LDA run on ordered Ge0.75Si0.25 (P3m1), biaxially strained by +0.75% in the (0001) plane finished: elastic strain energy = 1.469 meV/atom, mean in-plane stress σ_∥ (positive = tensile) = 1.464 GPa
PBE+D3(BJ) run on In3GaSe3S (P3m1), biaxially strained by +1% in the (0001) plane finished: elastic strain energy = 1.372 meV/atom, mean in-plane stress σ_∥ (positive = tensile) = 0.808 GPa
PET-OMat-S (machine-learned potential) run on Cd3ZnTe2Se2 (Cmm2), biaxially strained by +0.5% in the (010) plane finished: elastic strain energy = 0.352 meV/atom, mean in-plane stress σ_∥ (positive = tensile) = 0.357 GPa
MACE-MPA-0 (machine-learned potential) run on La7Ni3 (P63mc), (10-10) biaxial strain, ε_∥ = +2%, ε_⊥ = 0 finished: elastic strain energy = 4.920 meV/atom, mean in-plane stress σ_∥ (positive = tensile) = 1.322 GPa
PBE run on GaAl2Sb2As (Imm2), biaxially strained by +0.5% in the (001) plane finished: elastic strain energy = 0.307 meV/atom, mean in-plane stress σ_∥ (positive = tensile) = 0.419 GPa
MACE-MPA-0+D3(BJ) (machine-learned potential) run on 1T-HfS2 (P-3m1), -3% biaxial strain in the (0001) plane finished: elastic strain energy = 23.79 meV/atom, mean in-plane stress σ_∥ (positive = tensile) = -6.227 GPa
MACE-MPA-0+D3(BJ) (machine-learned potential) run on BaPbHfZrO6 (Pmmm), ε = +2% along [010], all other strain components zero finished: elastic strain energy = 4.918 meV/atom, axial stress under uniaxial loading (tensile positive) = 5.267 GPa
PBE+D3(BJ) run on LiSi2N3 (Cmc21), +2.25% shear, axes [100] and [001] finished: elastic strain energy = 1.605 meV/atom, shear stress = 2.369 GPa
PET-OMat-S (machine-learned potential) run on CoAuIn2 (Cmmm), biaxially strained by +3% in the (100) plane finished: elastic strain energy = 11.94 meV/atom, mean in-plane stress σ_∥ (positive = tensile) = 3.166 GPa
r2SCAN+D3(BJ) run on W2Mo2S5Se3 (P3m1), biaxially strained by +3.6% in the (0001) plane finished: elastic strain energy = 38.80 meV/atom, mean in-plane stress σ_∥ (positive = tensile) = 8.613 GPa
r2SCAN+SOC run on CuAu-I-type GaSb0.5As0.5, biaxially strained by -0.5% in the (001) plane finished: elastic strain energy = 0.410 meV/atom, mean in-plane stress σ_∥ (positive = tensile) = -0.524 GPa
PBE run on Pd6Ge2Si (P-62m), +2.4% biaxial strain in the (0001) plane (remark: doubtful) finished: elastic strain energy = 7.272 meV/atom
PBE run on beta-silicon carbide, (110) biaxial strain, ε_∥ = +2.25%, ε_⊥ = 0 finished: elastic strain energy = 17.56 meV/atom, mean in-plane stress σ_∥ (positive = tensile) = 11.59 GPa
PET-OMAD-S (machine-learned potential) run on gallium(II) sulfide, freestanding sheet, uniaxial strain of +3% in the sheet plane, transverse to the shortest primitive vector finished: elastic strain energy = 5.878 meV/atom, uniaxial stress (tension positive) = 2.188 N/m
Stillinger-Weber (force field) run on MoSSe, freestanding sheet, +4.8% in-plane biaxial strain finished: elastic strain energy = 48.61 meV/atom, mean normal membrane stress (tension positive) = 4.819 N/m
LDA run on CsRbSnF6 (P3m1), +2% biaxial strain in the (10-10) plane, other dimensions held finished: elastic strain energy = 3.763 meV/atom, mean in-plane stress σ_∥ (positive = tensile) = 1.776 GPa
GFN1-xTB (tight binding) run on tsumoite (bismuth monotelluride), +1.5% shear, axes [0001] and [1-100] finished: elastic strain energy = 1.338 meV/atom, shear stress = 0.971 GPa
vdW-DF-C09 run on alpha-titanium nitride bromide, under uniaxial strain of -1.5% in the [001] direction finished: elastic strain energy = 0.595 meV/atom, axial stress under uniaxial loading (tensile positive) = -0.738 GPa
rev-vdW-DF2 run on Si5C4Ge (I-4), +1% biaxial strain in the (001) plane, other dimensions held finished: elastic strain energy = 2.981 meV/atom, mean in-plane stress σ_∥ (positive = tensile) = 3.832 GPa
PET-MAD-S 1.6 (machine-learned potential) run on TiMo3N4 (P-6m2), (11-20) biaxial strain, ε_∥ = +3%, ε_⊥ = 0 finished: elastic strain energy = 34.44 meV/atom, mean in-plane stress σ_∥ (positive = tensile) = 17.69 GPa
WC run on ordered Hg0.5Zn0.5S (P63mc), under uniaxial strain of +0.8% in the [11-20] direction finished: elastic strain energy = 0.193 meV/atom, axial stress under uniaxial loading (tensile positive) = 0.347 GPa
PET-MAD-S 1.6 (machine-learned potential) run on Ti5Al2C3 MAX phase, under uniaxial strain of -1% in the [0001] direction finished: elastic strain energy = 1.136 meV/atom, axial stress under uniaxial loading (tensile positive) = -2.734 GPa
Stillinger-Weber (force field) run on Cd5HgS3Se3 (Cm), biaxially strained by +1% in the (001) plane finished: elastic strain energy = 1.786 meV/atom, mean in-plane stress σ_∥ (positive = tensile) = 1.069 GPa
r²SCAN run on Na4Ag4SeSTe2 (I4mm), biaxially strained by +1.2% in the (001) plane finished: elastic strain energy = 1.133 meV/atom, mean in-plane stress σ_∥ (positive = tensile) = 0.684 GPa
Buckingham (force field) run on titanium dioxide-II (Pbcn), biaxially strained by -1% in the (001) plane finished: elastic strain energy = 2.594 meV/atom, mean in-plane stress σ_∥ (positive = tensile) = -4.223 GPa
MACE-MPA-0 (machine-learned potential) run on ordered RuGe0.5Si0.5 (P4/mmm), (110) biaxial strain, ε_∥ = +2%, ε_⊥ = 0 finished: elastic strain energy = 18.24 meV/atom, mean in-plane stress σ_∥ (positive = tensile) = 10.20 GPa
PBEsol run on InGaScAlO6 (R3), +0.5% uniaxial strain along [0001] finished: elastic strain energy = 0.141 meV/atom, axial stress under uniaxial loading (tensile positive) = 1.139 GPa
PET-MAD-S 1.6 (machine-learned potential) run on Sc2InGaO6 (P-3m1), +1.5% uniaxial strain along [11-20] finished: elastic strain energy = 0.483 meV/atom, axial stress under uniaxial loading (tensile positive) = 0.768 GPa
r²SCAN run on TiVO3 (R3c), (10-10) biaxial strain, ε_∥ = +2%, ε_⊥ = 0 (remark: doubtful) finished: elastic strain energy = 11.18 meV/atom
PET-OMAD-S (machine-learned potential) run on ordered Ge1.5Si1.5N4 (C2), under uniaxial strain of -2% in the [001] direction finished: elastic strain energy = 2.559 meV/atom, axial stress under uniaxial loading (tensile positive) = -3.803 GPa
PBE+D4 run on Bi2Sb2Se3Te3 (Cm), +2.25% shear, axes [001] and [010] finished: elastic strain energy = 1.403 meV/atom, shear stress = 0.652 GPa
MACE-MPA-0 (machine-learned potential) run on TaNb2N3 (Amm2), ε = +2% along [100], all other strain components zero finished: elastic strain energy = 7.475 meV/atom, axial stress under uniaxial loading (tensile positive) = 11.08 GPa